* Pb2SnSeTe2 in P-3m1, (10-10) surface, 15.7 Å film: optB88-vdW ionization energy 4.65 eV
* gamma-GaSe in R3m, two-dimensional crystal, 2 layers: PBE+D3(BJ) ionization energy 5.46 eV; vs measured: GaSe (phase not stated): ionisation energy = 5.4 eV